1. AlZr₂C MAX phase (P6₃/mmc, no. 194): DFT (PBEsol) G 96 GPa, elastic modulus 233 GPa
2. W₁₇Ta₅SiSb (I4mm, no. 107): r2SCAN meta-GGA volume per atom 17 Å^3/atom